PBE+D3(BJ) predicts that MoWReS6 [Cm] has a mean nearest-neighbour (NN) distance of molybdenum for a coordination number of 6 of 2.406 Å and a mean nearest-neighbour (NN) distance of tungsten for a coordination number of 6 of 2.409 Å.

r2SCAN+D3(BJ) predicts that WMoS2Se2 [Pm] has a mean nearest-neighbour (NN) distance of molybdenum for a coordination number of 6 of 2.475 Å.

DFT (r2SCAN) gives Zr2Mo3WN6 [Cm] a mean nearest-neighbour (NN) distance of molybdenum for a coordination number of 6 of 2.231 Å and a mean nearest-neighbour (NN) distance of tungsten for a coordination number of 6 of 2.212 Å.

DFT-PBE predicts that W3AlMo2N6 [Cm] has a mean nearest-neighbour (NN) distance of molybdenum for a coordination number of 6 of 2.220 Å and a mean nearest-neighbour (NN) distance of aluminum for a coordination number of 6 of 2.069 Å.

PBE+D3(BJ) predicts that Re2Mo2S5Se3 [Pm] has a mean nearest-neighbour (NN) distance of molybdenum for a coordination number of 6 of 2.467 Å and a mean nearest-neighbour (NN) distance of rhenium for a coordination number of 6 of 2.438 Å.